Computed values

Within DFT-PBEsol, VCoSi (No. 38) ((001) biaxial strain, ε = +3%) is found to have a longest Co bond length in the first coordination shell of 2.731 angstrom and a lattice strain Δd/d<sub>0</sub> of the (001) planes of -1.904 %. Fe<sub>7</sub>Co<sub>6</sub>Ni (No. 10) ((001) biaxial strain, ε = -0.5%) was studied in DFT-PBE, where its longest Co bond length in the first coordination shell equals 2.473 angstrom and its lattice strain Δd/d<sub>0</sub> of the (001) planes equals 0.564 %. Within DFT-PBEsol, FeCo<sub>3</sub>Ni (No. 8) ((001) biaxial strain, ε = -2.25%) is found to have a longest Co bond length in the first coordination shell of 2.513 angstrom and a lattice strain Δd/d<sub>0</sub> of the (001) planes of 2.375 %. Within DFT-PBEsol, RuRhCo<sub>2</sub> (No. 65) ((001) biaxial strain, ε = +1.6%) is found to have a longest Co bond length in the first coordination shell of 2.626 angstrom and a lattice strain Δd/d<sub>0</sub> of the (001) planes of -0.970 %.